One CO molecule in organosilicate glass (SiCOH) with one methyl group to three Si (modelled as Si30C10O55H30) was studied in r2SCAN+rVV10 (remark: not checked against measurements; the glass is a bond-switching model; in some cells the gas only turns or shifts at the saddle, or the top is approximate, as no saddle converged, or a lower site may be missing, or a lower path may be missing), where its energy barrier for diffusion along the easiest path through the glass (highest point minus lowest-energy site, median of 5 supercells) equals 0.66 eV and its median ZPE-corrected diffusion barrier over 5 cells, from the most stable site to the highest point of the easiest path through the amorphous network equals 0.68 eV.

Within r2SCAN+rVV10, the reaction MoCl5 → MoCl4* + Cl* at a full inhibitor layer of butylphosphonic acid (bound by BuPO3H2 + OH* → PC4H10O3* + H2O; 5.4 per nm²), less one molecule per cell, on a-Al2O3 (7.2 OH/nm²) (1.11 nm² of surface per supercell) (remark: an unconfirmed saddle; one patch of a glass that a learned potential made; the reference layer relaxed to a lower form; the slab has a lower form) is found to have a reacting Mo–O bond distance at the saddle point of 2.03 Å, a reacting Cl–Al bond distance at the saddle point of 2.21 Å, a reacting Mo–Cl bond distance at the saddle point of 3.08 Å and a reacting O–Al bond distance at the saddle point of 2.54 Å.

Within ωB97M-V//ωB97X-D3(BJ), gaseous MoCl4(NCMe)⁻ (anion of: (acetonitrile)tetrachloromolybdenum) is found to have a spin multiplicity of the ground state of 4.

A Mo atom (in Cl3H2MoO2; bonded to 2 O and 3 Cl, and to O of the surface) of the adsorbed product of the step O-MoOCl3* + H2O → O-MoCl3(OH)2* (earlier: MoOCl4 binds at O-H and loses Cl as HCl) on α-cristobalite SiO2(101) slab with single (Q3) silanols at a coverage of 4.9 nm⁻² (coverage = 0.61/nm2) was studied in PBEsol ΔSCF on r2SCAN+rVV10 geometries (remark: its lab check passed, but had no case like this; its calibration, in a metal, may not carry over; the product may have lower forms; less sure, as electrons probably drifted into a level that the hole pulls down; functionals disagree widely; less sure for a transition metal in a compound), where its Mo 3d5/2 binding energy (referenced to the vacuum level of the adsorbate-free surface, calibrated to one measured line) equals 238.99 eV.

Within rev-vdW-DF2, the band of the O-H stretch of hydrogen-bonded OH2 bonded to Ga (the 3rd highest in wavenumber of 5 such; one mode per cell) on GaN(0001) slab with its topmost Ga atoms present as 75% Ga–OH and 25% Ga–H2O (computational cell 1.0 nm² in area) (remark: the slab has an unscreened polarization field) is found to have a harmonic vibrational frequency of 2769 cm^-1.

Within RPBE on r2SCAN geometries, substitutional V on the W site at a stacking fault on the (110) plane in WSi2 (tungsten disilicide) [I4/mmm, #139] (R = 1/4[1-11]) (remark: not checked against measurements) is found to have a ΔE_seg (site adjacent to the fault plane, nearest position, negative = segregation favored) of -0.187 eV.

Within r2SCAN+rVV10, the (10-10) 180° domain wall in R3c LiNbO3 (the X wall) is found to have an average bond length of Li in the domain interior of 2.131 Å, an average bond length of Nb in the domain interior of 2.003 Å, a mean bond length dav of Li in the domain-wall layer of 2.152 Å, a mean bond length dav of Nb in the domain-wall layer of 1.992 Å, an average Li bond length in the activated state for wall propagation of 2.138 Å and an average Nb bond length in the activated state for wall propagation of 1.991 Å.

A Ga atom (bonded to 6 O at 1.91 to 2.12 Å) in amorphous indium-gallium oxide (2:1 In:Ga) (quenched, defect-free, sample ID 2) was studied in LAK on r2SCAN geometries (remark: such values missed their lab check; a learned potential made the glass; the sign means little, as η is near 1), where its ⁷¹Ga quadrupole coupling constant (C_Q) equals 17.4 MHz.

Within r2SCAN+rVV10, polar orthorhombic (Pca21) Hf0.5Zr0.5O2 with Nb on 12.5% of the cation sites and N on 6.25% of the anion sites (stress-free, one quasi-random Hf14Zr14Nb4O60N4 cell, single domain, axis 1 the long one and 3 along the polarization as counted from fluorite) (remark: not checked against measurements) is found to have a C11 of 386 GPa, a C22 of 405 GPa, a C33 of 402 GPa, a C23 of 135 GPa, a C13 of 112 GPa and a C12 of 144 GPa.

Ba-substituted polar orthorhombic Hf0.5Zr0.5O2 with Ba on 3.12% of cation sites and 1.56% of the O sites vacant to compensate it ((111) film with εxx = εyy = +1% in the film plane, one quasirandom Zr16Hf15BaO63 supercell, monodomain, index 1 for the long axis, index 3 for the polarization direction relative to fluorite) was studied in GGA-PBEsol (remark: not checked against measurements), where its piezoelectric modulus d33,f of a laterally clamped film along the surface normal equals -2.08 pm/V.

Tricarbonyl(trimethylenemethane)ruthenium adsorbed on a full inhibitor layer of butylphosphonic acid (bound by BuPO3H2 + OH* → PC4H10O3* + H2O; 3.3 per nm²), less one molecule per cell, on a-HfO2 (6.7 OH/nm²) (1.19 nm² of surface per supercell) was studied in transition-state theory on rev-vdW-DF2//r2SCAN+rVV10 (remark: not checked against measurements; one patch of a glass that a learned potential made; with estimated vibrations), where its kB T² d ln k_des/dT for molecular desorption at 250 °C equals 0.75 eV, its base-10 logarithm of the rate constant for desorption of the intact molecule in s⁻¹ at 150 °C equals 8.6, its base-10 logarithm of the rate constant for desorption of the intact molecule in s⁻¹ at 250 °C equals 10.3 and its base-10 logarithm of the rate constant for desorption of the intact molecule in s⁻¹ at 350 °C equals 11.4.

Within ωB97M-V//ωB97X-D3(BJ), gaseous ReO(NH2)⁺ (quartet, cation of: amidooxorhenium) is found to have an E_elec(S = 1/2) − E_elec(S = 3/2) of 0.36 eV.

Within HSE06 on r2SCAN geometries, an O atom (bonded to 3 In and 1 Ga at 1.92 to 2.41 Å) in amorphous mixed oxide of indium, gallium and zinc in the atomic proportions 5:1:3 (quenched, defect-free, sample ID 3) (remark: such values missed their lab check; a learned potential made the glass) is found to have an oxygen-17 quadrupolar coupling C_Q of -2.14 MHz.

One impact of a neutral 15 eV Ar atom on single-layer MoS2 (incident along the normal, aimed at a point 0.1 Å from the middle of the widest gap between the top atoms, on a line that passes 1.73 Å from S at the top and 1.87 Å from S at the top, slab at 0 K, at the moment of the greatest force on the projectile) was studied in r²SCAN (remark: not checked against measurements; one trajectory, not a mean), where its potential energy referenced to the undisturbed surface and a distant projectile equals 8.49 eV.

Within rev-vdW-DF2, the reaction Si2H6* → SiH3SiH2* + H* on Si-terminated ZrSi2(021) (axes c < a < b) (remark: this method missed its lab check; a pose with a barely broken bond is lower) is found to have a transition-state energy relative to the adsorbed reactant of 0.08 eV.

Within harmonic transition-state theory on optB88-vdW//rev-vdW-DF2, the reaction Al(iPr-amd)Cl2* → AlCl2* + iPr-amd* on Al-terminated θ-CuAl2(001) (iPr-amd: N,N'-diisopropylacetamidinate) (remark: the same calculation in rev-vdW-DF2 missed its lab check on barriers) is found to have a log10 of the forward rate constant in s⁻¹ at 200 °C of 4.7, a log10 of the forward rate constant in s⁻¹ at 300 °C of 6.3, a log10 of the forward rate constant in s⁻¹ at 400 °C of 7.5, a log10 of the site-normalized backward rate constant in s⁻¹ at unit coverages, 300 °C of 2.1 and a log₁₀ of the surface reaction probability per collision from the gas phase at 300 °C of -3.7.

Within r2SCAN+rVV10, the reaction Hacac → acac* + H* (by O-H scission; Hacac = acetylacetone (enol)) on W native oxide, modeled as a-WO3 with 4.1 OH/nm² (1.46 nm² of surface per supercell) (remark: not checked against measurements; one patch of a glass that a learned potential made) is found to have a ΔE_rxn (separated reactants → adsorbed products) of -1.33 eV.

the acid ionization of [Ru(NH3)(H2O)5]³⁺ in water to H⁺ and the conjugate base [Ru(NH3)(OH)(H2O)4]²⁺ was studied in PBE0-D3(BJ)/SMD//B3LYP-D4 with no outer waters and a literature proton hydration energy (remark: the same calculation in ωB97M-V/SMD missed its lab check; the method's mean absolute error on like measurements is 4.1 log units), where its pK_a at 25 °C equals -4.5.

Within transition-state theory on RPBE with r2SCAN+rVV10's prefactor, a single Mo adatom on one layer of pseudomorphic W on Ru(0001) (remark: not checked against measurements; the added element's arrangement is assumed) is found to have a jump rate per path along the easiest diffusion direction at 25 °C of 1.5e+08 s⁻¹, a jump rate per path along the easiest diffusion direction at 100 °C of 1.1e+09 s⁻¹, a jump rate per path along the easiest diffusion direction at 250 °C of 1.1e+10 s⁻¹ and a jump rate per path along the easiest diffusion direction at 400 °C of 3.9e+10 s⁻¹.

Within GGA-PBEsol, the Σ39 (111) twist grain boundary in diamond-cubic Si (remark: not checked against measurements; the cut leaves faces that lie above the crystal's plain ones) is found to have a work of separation of 2.65 J/m².

An O atom (of a hydroxyl; neighbours Ga at 1.97 Å (which has 5 O), Ga at 1.99 Å (5 O), Zn at 2.37 Å (5 O); H at 0.990 Å; 0.99 Å from the defect) at interstitial H (charge +1; as a hydroxyl; nearest metals Ga at 2.3 Å, Ga at 2.5 Å, Ga at 2.5 Å, In at 2.6 Å and Zn at 3.0 Å) in amorphous mixed oxide of indium, gallium and zinc in the atomic proportions 2:2:1 was studied in r²SCAN (remark: not checked against measurements; a learned potential made the glass; without the cell's charged background, about 0.2 eV higher per unit of positive charge; with the core hole its sign may differ), where its initial-state O 1s core-level binding energy shift relative to the O average in the defect-free film equals 0.83 eV and its O 1s binding energy shift without final-state effects, relative to the same atom in the absence of the defect equals 1.53 eV.

Within r2SCAN with a full core hole, an O atom (neighbours Ga at 1.94 Å (which has 5 O), In at 2.16 Å (5 O), In at 2.16 Å (6 O), Ga at 2.31 Å (5 O)) in a-InGaZnO4 model prepared by cooling at 3 K/ps (defect-free, melt-quenched sample 1, broadened by 1 eV, energy scale aligned to the experimental peak of ZnO) (remark: such values missed their lab check; a learned potential made the glass) is found to have an O K-edge onset energy (σ = 0.25 Mb) of 531.87 eV, an E_centroid (O K-edge XAS, 528–548 eV) of 538.68 eV, an oxygen K-edge absorption peak energy (1st of 3 peaks) of 534.4 eV, an energy of the 2nd of 3 peaks in the O K-edge XANES of 539.1 eV and an oxygen K-edge NEXAFS peak position (3rd peak out of 3) of 546.1 eV.

an isolated Nb⁰–Te⁰ atom pair (lowest state found, repulsive part of V(R), classical collision of moving Te with stationary Nb, lab-frame projectile energy) was studied in scalar-relativistic r2SCAN (remark: not checked against measurements), where its nuclear stopping cross section per target atom at a projectile energy of 237 eV equals 648 eV Å², its nuclear stopping cross section per target atom at a projectile energy of 712 eV equals 1210 eV Å², its nuclear stopping cross section per target atom at a projectile energy of 2373 eV equals 2200 eV Å² and its nuclear stopping cross section per target atom at a projectile energy of 7120 eV equals 3560 eV Å².

Within HSE, a vacancy of N in free-standing monolayer ZrNCl (β) (remark: such sites, shapes and spins missed their lab check) is found to have a total spin magnetization for charge state +2 of 1 Bohr magnetons and a total spin magnetization for charge state +1 of 0.0 Bohr magnetons.